DFT results

When Ag4Zn2Sn (I4/mmm) is calculated with DFT (r2SCAN), the imaginary dielectric function ε2 (interband only) at 0.5 eV is 108, the imaginary dielectric function ε2 (interband only) at 0.75 eV is 50, the imaginary dielectric function ε2 (interband only) at 1 eV is 71, the imaginary dielectric function ε2 (interband only) at 1.25 eV is 50, the imaginary dielectric function ε2 (interband only) at 1.5 eV is 27 and the imaginary dielectric function ε2 (interband only) at 2 eV is 18.